| Crystal | Case | Functional | Remark | Adsorption energy of the reactant before it reacts (negative values mean binding) [eV] | E_rxn (separated products vs. separated reactants) [eV] | E(separated products, best site found) − E(separated reactants) [eV] | Reaction energy from separated reactants to adsorbed products, before desorption [eV] | ΔE_des of the gaseous product [eV] |
|---|---|---|---|---|---|---|---|---|
| hydroxylated (101) surface of α-cristobalite SiO2, 4.9 OH nm⁻², all single silanols | reaction O-V(NEtMe)3* + H2O → O-V(NEtMe)2(OH)* + HNEtMe (co-reactant's ligand exchange; following O-H* + V(NEtMe)4 → O-V(NEtMe)3* + HNEtMe; the grafted V is bonded to one O of the surface), 1.63 nm² cell | r2SCAN+rVV10 | not checked against measurements | -0.68 | -0.15 | -0.39 | -0.85 | 0.70 |